With r²SCAN+rVV10, we obtain for acetylacetone (enol) adsorbed on a free monolayer of MoS2 (coverage 0.72 per nm², intact) a shortest nonbonded H···S distance between adsorbate H and surface S of 2.94 angstrom and a largest O-H bond length change, adsorbed minus free molecule of -0.010 angstrom.